Computed values

Compound & Case & Functional & Remark & Result \\
\hline
In-Ga-Zn oxide (amorphous, 5:1:6 metal atomic ratio) & Zn atom (bonded to 3 O; to 4 O without the defect; 1.67 Å from the defect) at an O vacancy with one H 2.7 Å away (charge -1; as H on metal; the missing O was bonded to 1 In, 1 Ga and 1 Zn; the metals nearest to the vacant site are Ga at 1.6 Å, Zn at 1.7 Å, In at 2.3 Å, Zn at 3.2 Å and Zn at 3.7 Å) & HSE06 on r2SCAN geometries & such values missed their lab check; a learned potential made the glass; it may ionize in a larger cell; metals trap two of the electrons, and in HSE06 such forms are almost never as stable as charge +1 & quadrupole coupling C_Q of ⁶⁷Zn 10.8 MHz \\
amorphous In-Ga-Zn oxide (In:Ga:Zn = 1:3:2) & Zn atom (bonded to 4 O; 3.44 Å from the defect) at an O vacancy holding two H (charge 0; as two H on metals; the missing O was bonded to 2 Ga and 2 Zn; nearest metals Zn at 1.9 Å, Ga at 2.0 Å, Ga at 2.1 Å, Zn at 2.4 Å and Zn at 3.4 Å) & HSE06 on r2SCAN geometries & such values missed their lab check; a learned potential made the glass & quadrupole coupling C_Q of ⁶⁷Zn 27.9 MHz \\
InGaZnO4 in a low-density amorphous state at 4.75 g/cm³ & Zn atom (neighbours O at 1.86, 1.93 and 1.96 Å; nearest metal In at 2.98 Å; 3.28 Å from the defect) at interstitial H (charge +1; as a hydroxyl; nearest metals Ga at 2.4 Å, Zn at 2.6 Å, In at 2.7 Å, Ga at 3.2 Å and Zn at 3.3 Å) & r2SCAN & such values missed their lab check; a learned potential made the glass; includes a lasting rearrangement of the glass & quadrupole coupling C_Q of ⁶⁷Zn 47.0 MHz; field-gradient asymmetry η 0.51 \\
In-Ga-Zn oxide (amorphous, 1:1:2 metal atomic ratio) & Zn atom (bonded to 4 O; 2.77 Å from the defect) at an O vacancy holding two H (charge +2; as one H on metal and a hydroxyl; the missing O was bonded to 1 Ga and 2 Zn; nearest metals Ga at 1.9 Å, Zn at 2.0 Å, Zn at 2.5 Å, Ga at 3.3 Å and Zn at 3.4 Å) & HSE06 on r2SCAN geometries & such values missed their lab check; a learned potential made the glass & quadrupole coupling C_Q of ⁶⁷Zn 29.9 MHz \\
amorphous In-Ga-Zn oxide (In:Ga:Zn = 2:3:1) & Zn atom (bonded to 4 O at 1.98 to 2.03 Å), defect-free, quenched sample 5 & HSE06 on r2SCAN geometries & such values missed their lab check; a learned potential made the glass; the sign means little, as η is near 1 & quadrupole coupling C_Q of ⁶⁷Zn 13.8 MHz \\
amorphous In-Zn-O with In:Zn = 2:1 & Zn atom (bonded to 4 O; to 5 O without the defect; 3.70 Å from the defect) at an O vacancy (charge 0; the missing O was bonded to 4 In; nearest metals In at 1.4 Å, In at 2.0 Å, In at 2.4 Å, In at 2.8 Å and Zn at 3.7 Å) & HSE06 on r2SCAN geometries & such values missed their lab check; a learned potential made the glass & quadrupole coupling C_Q of ⁶⁷Zn 32.2 MHz \\
amorphous Ga-Zn oxide (Ga:Zn = 1:5) & Zn atom (bonded to 4 O; 3.47 Å from the defect) at an O vacancy holding one H (charge -1; as H on metal; the missing O was bonded to 1 Ga and 3 Zn; nearest metals Ga at 1.6 Å, Zn at 1.8 Å, Zn at 2.1 Å, Zn at 2.7 Å and Ga at 3.2 Å) & LAK on r2SCAN geometries & such values missed their lab check; a learned potential made the glass; metals trap two of the electrons, and in HSE06 such forms are almost never as stable as charge +1 & quadrupole coupling C_Q of ⁶⁷Zn -16.2 MHz \\
amorphous Ga-Zn-O with Ga:Zn = 1:2 & Zn atom (bonded to 4 O at 1.85 to 2.08 Å), non-defective cell, melt-quench realization 3 & r2SCAN & such values missed their lab check; a learned potential made the glass; the sign means little, as η is near 1 & quadrupole coupling C_Q of ⁶⁷Zn 26.5 MHz; field-gradient asymmetry η 0.90 \\
amorphous In-Zn-O with In:Zn = 1:3 & Zn atom (bonded to 4 O; 3.11 Å from the defect) at interstitial H (charge +1; as a hydroxyl; nearest metals Zn at 2.4 Å, Zn at 2.4 Å, Zn at 2.6 Å, In at 2.6 Å and In at 2.9 Å) & r2SCAN & such values missed their lab check; a learned potential made the glass & quadrupole coupling C_Q of ⁶⁷Zn 12.6 MHz; field-gradient asymmetry η 0.50 \\
amorphous In-Ga-Zn oxide (In:Ga:Zn = 1:3:6) & Zn atom (bonded to 4 O; 3.87 Å from the defect) at an O vacancy (charge +2; the missing O was bonded to 1 Ga and 3 Zn; nearest metals Zn at 2.3 Å, Zn at 2.5 Å, Zn at 2.6 Å, Ga at 2.8 Å and Zn at 3.2 Å) & HSE06 on r2SCAN geometries & such values missed their lab check; a learned potential made the glass; includes a lasting rearrangement of the glass & quadrupole coupling C_Q of ⁶⁷Zn -19.4 MHz \\
amorphous In-Zn-O with In:Zn = 1:2 & Zn atom (bonded to 5 O; to 4 O without the defect; 3.40 Å from the defect) at an O vacancy (charge +2; the missing O was bonded to 2 In and 2 Zn; nearest metals In at 2.2 Å, Zn at 2.2 Å, In at 2.3 Å, Zn at 2.8 Å and Zn at 3.4 Å) & r2SCAN & such values missed their lab check; a learned potential made the glass & quadrupole coupling C_Q of ⁶⁷Zn 31.4 MHz; field-gradient asymmetry η 0.52 \\
In-Ga-Zn oxide (amorphous, 1:4:1 metal atomic ratio) & Zn atom (bonded to 4 O; 3.17 Å from the defect) at an O vacancy holding two H (charge 0; as two H on metals; the missing O was bonded to 1 In, 1 Ga and 1 Zn; nearest metals Zn at 2.1 Å, Ga at 2.2 Å, In at 2.6 Å, Ga at 2.8 Å and Zn at 3.1 Å) & r2SCAN & such values missed their lab check; a learned potential made the glass & quadrupole coupling C_Q of ⁶⁷Zn 30.9 MHz; field-gradient asymmetry η 0.44 \\